First-principles data

LaCuSb (P-6m2, hexagonal) / rev-vdW-DF2 / N(E) within ~0.2 eV of E_F 0.835 states/eV per atom / average electron speed at the Fermi level 2.962 10⁵ m/s
La2PtZn (Amm2) / LDA / N(E) within ~0.2 eV of E_F 0.935 states/eV per atom / average electron speed at the Fermi level 2.703 10⁵ m/s
Sc2CH2 (P-3m1, trigonal) / LDA (VWN) / N(E) within ~0.2 eV of E_F 0.150 states/eV per atom
Sc2ZnIn (P4/mmm, tetragonal), [100], [001] shear strain component = +2.25% / GGA-PBEsol / N(E) within ~0.2 eV of E_F 0.754 states/eV per atom / average electron speed at the Fermi level 2.765 10⁵ m/s / energy relative to the unstrained structure 2.328 meV/atom / shear stress component 1.676 GPa
Cd2SeTe (Pmmn, orthorhombic) / SCAN / N(E) within ~0.2 eV of E_F 0.068 states/eV per atom
Ti2GaN (R3m, rhombohedral) / rSCAN / N(E) within ~0.2 eV of E_F 0.441 states/eV per atom / average electron speed at the Fermi level 3.637 10⁵ m/s
Y3SbSe2 (Immm), on the lattice of Y3SbTe2 / HSE / N(E) within ~0.2 eV of E_F 0.444 states/eV per atom
hexagonal Sb2Te (P-3m1, trigonal), -1.6% [1-100] uniaxial strain / HSE06+D3(BJ) / N(E) within ~0.2 eV of E_F 0.078 states/eV per atom / energy relative to the unstrained structure 1.230 meV/atom / σ_uniaxial (tensile > 0) -0.818 GPa
V3Al (P4/mmm), -0.8% biaxial strain in the (100) plane / GGA-PBEsol / N(E) within ~0.2 eV of E_F 0.736 states/eV per atom / average electron speed at the Fermi level 2.792 10⁵ m/s / energy relative to the unstrained structure 1.476 meV/atom / average in-plane stress (σ_xx + σ_yy)/2 (tensile > 0) -2.204 GPa
LaIrSi3 (I4mm, tetragonal) / OFR2 / N(E) within ~0.2 eV of E_F 0.322 states/eV per atom
W4Pt (R-3m, rhombohedral), fixed V4Pt cell / v2-sregTM / N(E) within ~0.2 eV of E_F 0.770 states/eV per atom
La2RuPd (P4/mmm, tetragonal) / r²SCAN / N(E) within ~0.2 eV of E_F 0.286 states/eV per atom / ħω_p (directional average) 3.300 eV / intraband plasma energy for polarisation parallel to the basal plane 3.225 eV / Drude plasma frequency for light polarized along c 3.446 eV / ρ_0λ averaged over transport directions 30.02 10⁻¹⁶ Ω m² / basal-plane ρλ 31.61 10⁻¹⁶ Ω m²
SnTaF6 (Fm-3m, cubic), fixed FeTaF6 cell / r2SCAN+rVV10 / N(E) within ~0.2 eV of E_F 1.509 states/eV per atom
Ba2Zn2SiIn (P-6m2, hexagonal) / mBEEF / N(E) within ~0.2 eV of E_F 0.489 states/eV per atom
MgAuSb (F-43m, cubic) / GGA-PBEsol / N(E) within ~0.2 eV of E_F 0.183 states/eV per atom / average electron speed at the Fermi level 7.061 10⁵ m/s / ħω_p (directional average) 3.328 eV / ρ_0λ averaged over transport directions 33.72 10⁻¹⁶ Ω m²
ZrTiPt2Cu2In2 (P-4m2) / WC / N(E) within ~0.2 eV of E_F 0.430 states/eV per atom
yttrium disilicide (P6/mmm, hexagonal), [0001] axis strained by +1.6%, remaining dimensions unchanged / SOGGA / N(E) within ~0.2 eV of E_F 0.576 states/eV per atom / average electron speed at the Fermi level 7.018 10⁵ m/s / energy relative to the unstrained structure 2.195 meV/atom / σ_uniaxial (tensile > 0) 2.207 GPa
L12 ZrRh3, +3.6% (111) biaxial strain, out-of-plane dimension fixed / r²SCAN / N(E) within ~0.2 eV of E_F 0.904 states/eV per atom / average electron speed at the Fermi level 4.288 10⁵ m/s / energy relative to the unstrained structure 61.08 meV/atom / average in-plane stress (σ_xx + σ_yy)/2 (tensile > 0) 16.17 GPa
SrPdZn (P-6m2, hexagonal) / HSEsol / N(E) within ~0.2 eV of E_F 0.380 states/eV per atom / average electron speed at the Fermi level 7.412 10⁵ m/s
MnGa (P2_13, cubic), under an applied pressure of 15 GPa / SCAN / N(E) within ~0.2 eV of E_F 0.551 states/eV per atom / spin polarization around the Fermi energy -45.70 % / maximum spin magnetic moment on a single atom 3.055 μB
TaWGeSi3 (P4mm), +1.6% biaxial strain in the (100) plane, other dimensions held / r2SCAN+SOC / N(E) within ~0.2 eV of E_F 0.221 states/eV per atom
CdIr2Sn2 (P-3m1, trigonal), +3% (0001) biaxial strain, out-of-plane dimension fixed / GGA-PBEsol / N(E) within ~0.2 eV of E_F 0.515 states/eV per atom / energy relative to the unstrained structure 29.26 meV/atom / average in-plane stress (σ_xx + σ_yy)/2 (tensile > 0) 7.499 GPa
Cu5Ge (R32, rhombohedral), +1.6% equibiaxial strain in (0001) / r2SCAN-L / N(E) within ~0.2 eV of E_F 0.306 states/eV per atom / energy relative to the unstrained structure 4.935 meV/atom / average in-plane stress (σ_xx + σ_yy)/2 (tensile > 0) 3.417 GPa
Sc2Au4ZnGa (P4/mmm) / GGA-PBEsol / N(E) within ~0.2 eV of E_F 0.471 states/eV per atom
Mg2ScPd (F-43m, cubic) / vdW-DF3-opt1 / N(E) within ~0.2 eV of E_F 0.871 states/eV per atom / average electron speed at the Fermi level 3.546 10⁵ m/s
TiNi5Sb (P4/mmm, tetragonal) / GGA-PBEsol / N(E) within ~0.2 eV of E_F 0.644 states/eV per atom / VRH shear modulus G 56.58 GPa / E_Hill 152.9 GPa / elastic tensor component C11 211.6 GPa / elastic tensor component C12 151.7 GPa / elastic tensor component C13 140.8 GPa
PdAu2Zn (P4mm) / LDA / N(E) within ~0.2 eV of E_F 0.308 states/eV per atom / average electron speed at the Fermi level 9.100 10⁵ m/s
ScLiZnAl (F-43m, cubic) / BEEF-vdW / N(E) within ~0.2 eV of E_F 0.386 states/eV per atom / average electron speed at the Fermi level 5.687 10⁵ m/s / ħω_p (directional average) 4.526 eV / ρ_0λ averaged over transport directions 13.48 10⁻¹⁶ Ω m²
Ir4Ga3Al (P4/mmm, tetragonal) / LDA / N(E) within ~0.2 eV of E_F 0.353 states/eV per atom
Sr2Cr2OTe2F2 (I4/mmm, tetragonal), under an applied pressure of 12 GPa / SCAN / N(E) within ~0.2 eV of E_F 0.179 states/eV per atom / spin polarization around the Fermi energy 89.71 % / maximum spin magnetic moment on a single atom 3.707 μB
MgTiZnGa (Pmmm, orthorhombic) / HSEsol / N(E) within ~0.2 eV of E_F 0.327 states/eV per atom / average electron speed at the Fermi level 5.737 10⁵ m/s
Ir2CuNiAl4 (C222, orthorhombic) / GGA-PBEsol / N(E) within ~0.2 eV of E_F 0.353 states/eV per atom / VRH shear modulus G 95.82 GPa / E_Hill 246.9 GPa / VRH Poisson's ratio 0.288 / longitudinal sound velocity v_l (polycrystalline) 5.743 km s⁻¹ / polycrystalline shear wave velocity 3.133 km s⁻¹